{"compound": "OH-terminated amorphous SiO₂ (4.1 OH nm⁻²)", "system": "reaction [C6H5O]* + HfCl4 → Cl* + [C6H5O]HfCl3 at a full inhibitor layer of phenol (bound by phenol + OH* → C6H5O* + H2O; 4.1 per nm²), less one molecule per cell,, supercell area of 1.45 nm²", "method": "ωB97M-V//r2SCAN+rVV10", "remark": "not checked against measurements; one patch of a glass that a learned potential made; the slab has a lower form", "final-state energy with products adsorbed, relative to reactants at infinite separation [eV]": -0.23, "reaction energy between isolated reactants and isolated products [eV]": 0.69}
{"compound": "a-WO₃ with 4.1 OH/nm² (W native oxide model)", "system": "reaction O-[C6H11]* + Hf(NMe2)4 → O-Hf(NMe2)3* + [C6H11]NMe2 (Hf(NMe2)4 = tetrakis(dimethylamido)hafnium) at a full inhibitor layer of 3-hexyne (bound by hexyne + H* → C6H11*; 2.7 per nm²), supercell area of 1.46 nm²", "method": "r2SCAN+rVV10", "remark": "not checked against measurements; a surface atom is drawn up, over an unknown barrier; one patch of a glass that a learned potential made", "final-state energy with products adsorbed, relative to reactants at infinite separation [eV]": 0.14, "reaction energy between isolated reactants and isolated products [eV]": -0.54}
{"compound": "unpassivated a-HfO₂ slab without adsorbates", "system": "reaction [C2H6N]* + Ru(tmm)(CO)3 → [C2H6N]Ru(tmm)(CO)2* + CO (Ru(tmm)(CO)3 = tricarbonyl(trimethylenemethane)ruthenium) at a full inhibitor layer of (dimethylamino)trimethylsilane (bound by SiMe3(NMe2) → SiC3H9* + C2H6N*; 0.8 per nm²), supercell area of 1.19 nm²", "method": "HSE06-D3(BJ)//r2SCAN+rVV10", "remark": "not checked against measurements; one patch of a glass that a learned potential made", "final-state energy with products adsorbed, relative to reactants at infinite separation [eV]": 0.34, "reaction energy between isolated reactants and isolated products [eV]": 0.77}
{"compound": "a-MoO₃ with 4.1 OH/nm² (Mo native oxide model)", "system": "reaction MoCl5 → MoCl4* + Cl* at a full inhibitor layer of (dimethylamino)trimethylsilane (bound by SiMe3(NMe2) + H* → SiC3H9* + C2H7N; 2.7 per nm²), less one molecule per cell,, supercell area of 1.46 nm²", "method": "HSE06-D3(BJ)//r2SCAN+rVV10", "remark": "not checked against measurements; a surface atom is drawn up, over an unknown barrier; one patch of a glass that a learned potential made", "final-state energy with products adsorbed, relative to reactants at infinite separation [eV]": -0.66}
{"compound": "β-Si3N4(0001) with 6.0 OH and 6.0 NH per nm², carrying the product of Ru(chd)(CO)3 → Ru(chd)(CO)2* + CO", "system": "reaction Ru(chd)(CO)2* + H2 → RuH(CO)2(chd·H)* (and then RuC8H10O2 leaves to the gas), supercell area of 1.50 nm²", "method": "r2SCAN+rVV10", "remark": "not checked against measurements; the reference surface relaxed to a lower form; the slab has a lower form", "final-state energy with products adsorbed, relative to reactants at infinite separation [eV]": -0.58, "reaction energy between isolated reactants and isolated products [eV]": 0.21, "product desorption energy [eV]": 0.79}
{"compound": "bare Ru(0001)", "system": "reaction Hf(NMe2)4 → C8H23HfN4* + H* (by C-H scission; Hf(NMe2)4 = tetrakis(dimethylamido)hafnium) at a full inhibitor layer of 1,3-diisopropylimidazol-2-ylidene (bound by IiPr → C9H15N2* + ½ H2; 1.9 per nm²), less one molecule per cell,, 1.57 nm² cell", "method": "r2SCAN+rVV10", "remark": "not checked against measurements", "final-state energy with products adsorbed, relative to reactants at infinite separation [eV]": -2.30}
{"compound": "amorphous Al2O3 with 7.2 F per nm²", "system": "reaction Ru(PhEt)(Et-chd) → Ru(PhEt)* + Et-chd (Ru(PhEt)(Et-chd) = (1-ethyl-1,4-cyclohexadiene)(ethylbenzene)ruthenium), 1.11 nm² cell", "method": "r2SCAN+rVV10", "remark": "not checked against measurements; one patch of a glass that a learned potential made; the slab has a lower form", "final-state energy with products adsorbed, relative to reactants at infinite separation [eV]": 0.56, "reaction energy between isolated reactants and isolated products [eV]": 1.05, "product desorption energy [eV]": 0.49}
{"compound": "bare Mo(110)", "system": "reaction InCp → In* + C5H5* (InCp = (cyclopentadienyl)indium) at a full inhibitor layer of butanethiol (bound by BuSH → C4H9S* + ½ H2; 5.9 per nm²), 1.54 nm² cell", "method": "optB88-vdW//r2SCAN+rVV10", "remark": "not checked against measurements; other bonds change too; the inhibitors move aside, over an unknown barrier", "final-state energy with products adsorbed, relative to reactants at infinite separation [eV]": 1.73}
{"compound": "clean TiN(100)", "system": "reaction Y(MeCp)3 → Y(MeCp)2* + MeCp* (Y(MeCp)3 = tris(methylcyclopentadienyl)yttrium), supercell area of 1.16 nm²", "method": "RPBE//r2SCAN+rVV10", "remark": "not checked against measurements; the path was followed in a higher electronic state", "final-state energy with products adsorbed, relative to reactants at infinite separation [eV]": 1.70}
{"compound": "bare Cu(111)", "system": "reaction AlCl3 → AlCl2* + Cl* at a full inhibitor layer of aniline (bound by aniline → C6H6N* + ½ H2; 5.4 per nm²), 1.48 nm² cell", "method": "rev-vdW-DF2//r2SCAN+rVV10", "remark": "not checked against measurements; includes a rearrangement of the surface", "final-state energy with products adsorbed, relative to reactants at infinite separation [eV]": -0.52}
{"compound": "bare W(110) slab", "system": "reaction [C6H5N]H* + MoO2(acac)2 → [C6H5N]MoO2(acac)* + Hacac (MoO2(acac)2 = bis(acetylacetonato)dioxomolybdenum) at a full inhibitor layer of aniline (bound by aniline → C6H6N* + ½ H2; 2.7 per nm²), supercell area of 1.48 nm²", "method": "rev-vdW-DF2//r2SCAN+rVV10", "remark": "not checked against measurements", "final-state energy with products adsorbed, relative to reactants at infinite separation [eV]": -1.71, "reaction energy between isolated reactants and isolated products [eV]": -1.46}
{"compound": "Cu₂O(100) with a bridging OH density of 5.6 nm⁻², as a model of the native oxide on Cu", "system": "reaction butanal → butanal* (bound by its C and its O, with one of the surface's OH pulled off it and onto the C), supercell area of 1.43 nm²", "method": "r2SCAN+rVV10", "remark": "not checked against measurements", "final-state energy with products adsorbed, relative to reactants at infinite separation [eV]": -0.97}
{"compound": "(0001)-oriented wurtzite ZnO with a hydroxyl-terminated surface carrying 5.6 bridged OH groups/nm²", "system": "reaction [C6H6N]* + MoO2Cl2 → Cl* + [C6H6N]MoO2Cl at a full inhibitor layer of aniline (bound by aniline + OH* → C6H6N* + H2O; 4.9 per nm²), supercell area of 1.44 nm²", "method": "HSE06-D3(BJ)//r2SCAN+rVV10", "remark": "not checked against measurements; in the adsorbed product the ligand only bridges to the surface; other bonds change too; the polar slab has an unscreened field", "final-state energy with products adsorbed, relative to reactants at infinite separation [eV]": -0.47}